Simulation summary

| Formula | System | Method | Remark | Result |
|---|---|---|---|---|
| near-interface Ga vacancy, Si3N4 on the polar faces of Al0.25Ga0.75N | interface 1 (Si3N4 against metal-polar (0001) Al0.25Ga0.75N), 5.8 Å into Al0.25Ga0.75N, bonded to 4 N | HISS | one site in one model; a metastable level in HSE06; a broken-symmetry spin state; the same calculation in HSE06 missed its lab check | Fermi level position above the Al0.25Ga0.75N VBM where the stable charge state changes between +1 and 0 1.70 eV |
| gallium on the silicon site near the interface of SiO2 on polar-face Al0.25Ga0.75N | 2.3 Å into a-SiO2 from interface 1, where SiO2 meets the metal-polar (0001) face of Al0.25Ga0.75N, site with 4 bonds to O | HSE | one site in one model; a metastable level; includes a wider rearrangement of the stack; involves a charge at which the stack's own anions bond to each other; not converged with the cell's size; this method missed its lab check | Fermi level position above the Al0.25Ga0.75N VBM where the stable charge state changes between +1 and 0 0.65 eV; (+1/0) charge transition level below the CBM of Al0.25Ga0.75N 3.07 eV; defect level (+1/0) above E_V of a-SiO2 1.66 eV; E_C − E_t (+1/0, a-SiO2) 5.82 eV |
| an N vacancy near the interface of Al2O3 on Al0.25Ga0.75N(0001) | 1.5 Å into the Al0.25Ga0.75N from interface 1, the Ga face, (0001), of Al0.25Ga0.75N against Al2O3 | HISS | one site in one model; the defect moves or rebonds away from this site; includes a wider rearrangement of the stack; an unsure charge correction; the same calculation in HSE06 missed its lab check | Fermi level position above the Al0.25Ga0.75N VBM where the stable charge state changes between +3 and +1 2.87 eV |